Simulation summary

Within rev-vdW-DF2, the reaction CoCp(CO)2* → Co(cyclo[CCHCHCHCH])(CO)2* + H* on Si-terminated CoSi2(111) precovered with 3.4 (Cp) per nm² (slab area 1.49 × 10⁻¹⁴ cm² per cell) (remark: the barrier may be far too high, as the path may not begin at the reactant's lowest pose; the surface itself rearranges; the layer rearranges into a higher form than its reference, and a lower one may exist; the search may have missed a lower arrangement of the layer) is found to have a TS C···H distance (bond cleavage) of 1.58 Å, a ν_imag of the transition state (magnitude, slab frozen) of 1163 cm⁻¹, a transition-state net Bader charge of the adsorbate of -2.30 e and a ΔZPE‡ (forward) of -0.19 eV.

Within rev-vdW-DF2, the reaction Ir(CH2CHCHCH2)(Cp)* → Ir(CH2CHCCH2)(Cp)* + H* on Ir(211) precovered with 7.7 CO per nm² (slab area 1.82 × 10⁻¹⁴ cm² per cell) is found to have a TS C···H distance (bond cleavage) of 1.30 Å, a ν_imag of the transition state (magnitude, slab frozen) of 248 cm⁻¹, a transition-state net Bader charge of the adsorbate of 0.46 e and a ΔZPE‡ (forward) of -0.18 eV.

Within rev-vdW-DF2, the reaction Sc(Me-amd)Cp2* → Sc(cyclo[CCHCHCHCH])(Me-amd)(Cp)* + H* on Al/Sc-terminated Al3Sc(111) precovered with 6.9 CH3 per nm² (2.03 nm² cell, Me-amd: N,N'-dimethylacetamidinate) is found to have a TS C···H distance (bond cleavage) of 1.70 Å, a ν_imag of the transition state (magnitude, slab frozen) of 1033 cm⁻¹, a transition-state net Bader charge of the adsorbate of -0.90 e and a ΔZPE‡ (forward) of -0.21 eV.

Within rev-vdW-DF2, the reaction N(CH3)2* → CH3NCH2* + H* on Si-terminated Mo3Si(110) precovered with 11.8 O per nm² (1.35 nm² cell) (remark: the layer has a lower arrangement that the search missed; the surface itself rearranges) is found to have a TS C···H distance (bond cleavage) of 1.79 Å, a ν_imag of the transition state (magnitude, slab frozen) of 179 cm⁻¹, a transition-state net Bader charge of the adsorbate of -0.63 e and a ΔZPE‡ (forward) of -0.14 eV.

CH3NH2* → CH2NH2* + H* on Al/Ru-terminated RuAl(110) was studied in rev-vdW-DF2, where its TS C···H distance (bond cleavage) equals 1.48 Å, its ν_imag of the transition state (magnitude, slab frozen) equals 901 cm⁻¹, its transition-state net Bader charge of the adsorbate equals -0.06 e and its ΔZPE‡ (forward) equals -0.17 eV.

the reaction hfac* → CF3C(O)CC(CF3)O* + H* on Al/Cu-terminated θ-CuAl2(101) (hfac: hexafluoroacetylacetonate) was studied in rev-vdW-DF2 (remark: the surface itself rearranges), where its TS C···H distance (bond cleavage) equals 1.63 Å, its ν_imag of the transition state (magnitude, slab frozen) equals 1254 cm⁻¹, its transition-state net Bader charge of the adsorbate equals -3.28 e and its ΔZPE‡ (forward) equals -0.18 eV.

CH2CH* → CH2C* + H* on Si-terminated HfSi(210) (b < c < a) was studied in rev-vdW-DF2, where its TS C···H distance (bond cleavage) equals 1.73 Å, its ν_imag of the transition state (magnitude, slab frozen) equals 971 cm⁻¹, its transition-state net Bader charge of the adsorbate equals -1.61 e and its ΔZPE‡ (forward) equals -0.13 eV.

Within rev-vdW-DF2, the reaction chd* → cyclo[CH2CHCHCHCHCH]* + H* on Ru(0001) precovered with 11.8 H per nm² (1.02 nm² cell, chd: 1,3-cyclohexadiene) is found to have a TS C···H distance (bond cleavage) of 1.39 Å, a ν_imag of the transition state (magnitude, slab frozen) of 571 cm⁻¹, a transition-state net Bader charge of the adsorbate of -0.24 e and a ΔZPE‡ (forward) of -0.12 eV.

the reaction Rh(EtCp)(chd)* + O* → Rh(cyclo[C(CHCH3)CHCHCHCH])(chd)* + OH* on Rh(100) (chd: 1,3-cyclohexadiene) was studied in rev-vdW-DF2, where its TS C···H distance (bond cleavage) equals 1.37 Å, its d(H–O) at the transition state for the incipient bond equals 1.17 Å, its ν_imag of the transition state (magnitude, slab frozen) equals 984 cm⁻¹, its transition-state net Bader charge of the adsorbate equals -0.44 e and its ΔZPE‡ (forward) equals -0.11 eV.

the reaction Ti(C6H6)2* → Ti(cyclo[CCHCHCHCHCH])(C6H6)* + H* on Si-terminated C54-TiSi2(111) precovered with 3.9 N(CH3)2 per nm² (slab area 1.82 × 10⁻¹⁴ cm² per cell) was studied in rev-vdW-DF2 (remark: the surface itself rearranges; the layer rearranges into a higher form than its reference, and a lower one may exist; the search may have missed a lower arrangement of the layer), where its TS C···H distance (bond cleavage) equals 1.48 Å, its ν_imag of the transition state (magnitude, slab frozen) equals 880 cm⁻¹, its transition-state net Bader charge of the adsorbate equals -0.55 e and its ΔZPE‡ (forward) equals -0.11 eV.

the reaction (Cp)* → cyclo[CCHCHCHCH]* + H* on Al/Cu-terminated η2-CuAl(001) (axes b < c < a) was studied in rev-vdW-DF2, where its TS C···H distance (bond cleavage) equals 1.66 Å, its ν_imag of the transition state (magnitude, slab frozen) equals 1067 cm⁻¹, its transition-state net Bader charge of the adsorbate equals -1.29 e and its ΔZPE‡ (forward) equals -0.20 eV.

the bond-breaking step CH3CH(CH3)OH* → CH3C(CH3)OH* + hydrogen adatom on molybdenum (110) with a preadsorbed CH2CHCHCH2 density of 1.8 nm⁻² (slab area 1.12 × 10⁻¹⁴ cm² per cell) was studied in rev-vdW-DF2 (remark: the layer has a lower arrangement that the search missed), where its TS C···H distance (bond cleavage) equals 1.50 Å, its ν_imag of the transition state (magnitude, slab frozen) equals 1080 cm⁻¹, its transition-state net Bader charge of the adsorbate equals -0.42 e and its ΔZPE‡ (forward) equals -0.19 eV.

Within rev-vdW-DF2, the reaction Ni(dmap)2* → Ni(CH3N(CH3)CH2C(CH3)O)(dmap)* + H* on Ni/Si-terminated NiSi(111) precovered with 5.2 Cl per nm² (1.54 nm² cell, dmap: 1-dimethylamino-2-propoxide) (remark: the layer rearranges into a higher form than its reference, and a lower one may exist; the search may have missed a lower arrangement of the layer) is found to have a TS C···H distance (bond cleavage) of 1.61 Å, a ν_imag of the transition state (magnitude, slab frozen) of 508 cm⁻¹, a transition-state net Bader charge of the adsorbate of -1.11 e and a ΔZPE‡ (forward) of -0.21 eV.

surface decomposition of CH2CCH2* to CH2CCH* + H* on the Al termination of NiAl(100) was studied in rev-vdW-DF2, where its TS C···H distance (bond cleavage) equals 1.67 Å, its ν_imag of the transition state (magnitude, slab frozen) equals 926 cm⁻¹, its transition-state net Bader charge of the adsorbate equals -2.36 e and its ΔZPE‡ (forward) equals -0.16 eV.

Within rev-vdW-DF2, the reaction CH* → C* + H* on Si-terminated tetragonal WSi2(112) precovered with 12.1 O per nm² (slab area 1.24 × 10⁻¹⁴ cm² per cell) (remark: the surface itself rearranges; the layer rearranges into a higher form than its reference, and a lower one may exist; may include a further rebuilding of the surface) is found to have a TS C···H distance (bond cleavage) of 1.90 Å, a ν_imag of the transition state (magnitude, slab frozen) of 296 cm⁻¹, a transition-state net Bader charge of the adsorbate of -1.87 e and a ΔZPE‡ (forward) of -0.13 eV.

Within rev-vdW-DF2, the reaction Ni(CH2CHCH2)(Cp)* → Ni(CH2CHCH)(Cp)* + H* on Si-terminated NiSi2(111) precovered with 15.6 Ni per nm² (slab area 1.15 × 10⁻¹⁴ cm² per cell) is found to have a TS C···H distance (bond cleavage) of 1.72 Å, a ν_imag of the transition state (magnitude, slab frozen) of 697 cm⁻¹, a transition-state net Bader charge of the adsorbate of -0.80 e and a ΔZPE‡ (forward) of -0.14 eV.

the reaction Zr(CH3O)(MeCp)2(CH3)* → Zr(CH3O)(MeCp)2(CH2)* + H* on Si-terminated ZrSi2(021) (axes c < a < b) was studied in rev-vdW-DF2, where its TS C···H distance (bond cleavage) equals 1.57 Å, its ν_imag of the transition state (magnitude, slab frozen) equals 1159 cm⁻¹, its transition-state net Bader charge of the adsorbate equals -0.52 e and its ΔZPE‡ (forward) equals -0.16 eV.

CH3* → CH2* + H* on Si/Ti-terminated Ti5Si3(0001) was studied in rev-vdW-DF2 (remark: the program warned about an electronic state), where its TS C···H distance (bond cleavage) equals 1.54 Å, its ν_imag of the transition state (magnitude, slab frozen) equals 923 cm⁻¹ and its ΔZPE‡ (forward) equals -0.18 eV.

CH3CHOH* dissociation to CH2CHOH* + H* at the (111) surface of platinum was studied in rev-vdW-DF2, where its TS C···H distance (bond cleavage) equals 1.55 Å, its ν_imag of the transition state (magnitude, slab frozen) equals 822 cm⁻¹, its transition-state net Bader charge of the adsorbate equals 0.24 e and its ΔZPE‡ (forward) equals -0.14 eV.